DFT results

| Crystal | System | Functional | Shortest Au-Au distance within the cluster [Å] | Shortest distance to a surface N atom [Å] | Net Bader charge on the cluster [e] | Net Hirshfeld spin moment on the cluster [μB] | Adhesion energy against the free cluster frozen in this shape (positive if bound) [eV] |
|---|---|---|---|---|---|---|---|
| a 4-atom Au cluster on β-Si3N4(10-10) with 4.5 NH2 and 4.5 NH per nm² | lowest heaped or upright form | r2SCAN+rVV10 | 2.50 | 2.18 | -0.46 | 0.0 | 4.42 |